Calculated properties

## hexagonal MoS2(0001)/hexagonal GaN(0001)A stack
r2SCAN+rVV10 with HSE06 band edges results
valence band offset (film relative to the substrate): 1.90 eV
conduction band offset (film relative to the substrate): 0.144 eV

## orthorhombic Tl2BeF4(100)/hexagonal WSe2(0001) stack
r2SCAN+rVV10 with HSE06 band edges results
valence band offset (film relative to the substrate): -1.96 eV
conduction band offset (film relative to the substrate): 1.69 eV

## hexagonal WSe2(0001)/monoclinic ZrS3(001) stack
r2SCAN+rVV10 with HSE06 band edges results
valence band offset (film relative to the substrate): 1.50 eV
conduction band offset (film relative to the substrate): 0.949 eV

## cubic PbSe(100)/rhombohedral BaSiF6(10-10) stack
r2SCAN+rVV10 with HSE06 band edges results
valence band offset (film relative to the substrate): 5.92 eV
conduction band offset (film relative to the substrate): -4.08 eV

## orthorhombic LaOS(110)/cubic SrS(100) stack, lattice match 2
r2SCAN+rVV10 with HSE06 band edges results
valence band offset (film relative to the substrate): 0.872 eV
conduction band offset (film relative to the substrate): -0.0306 eV

## rhombohedral Ba2NF(10-14)/tetragonal CuInSe2(110) stack
r2SCAN+rVV10 with HSE06 band edges results
valence band offset (film relative to the substrate): 0.105 eV
conduction band offset (film relative to the substrate): 1.20 eV

## cubic LiI(110)/monoclinic SrBi2O4(100) stack
r2SCAN+rVV10 with HSE06 band edges results
valence band offset (film relative to the substrate): 0.908 eV
conduction band offset (film relative to the substrate): 2.34 eV

## cubic ZnS(110)/orthorhombic Sr2Ge(100) stack, lattice match 2
r2SCAN+rVV10 with HSE06 band edges results
valence band offset (film relative to the substrate): -2.86 eV
conduction band offset (film relative to the substrate): -0.241 eV